First-principles data

DFT-HSE06 run on wurtzite aluminium nitride, pair made of Al-site Li and Al-site Ca, charge -2, spin 1/2, about Cs symmetry, nucleus: N with 2 Al at 1.83 Å, 1 Li at 2.07 Å and 1 Ca at 2.16 Å, with the most spin finished: principal ¹⁴N hyperfine value (smallest in size) = -12.7 MHz, principal ¹⁴N hyperfine value (middle in size) = -13.4 MHz, principal ¹⁴N hyperfine value (largest in size) = 96.1 MHz, core-polarization part of the isotropic ¹⁴N hyperfine coupling = -35.8 MHz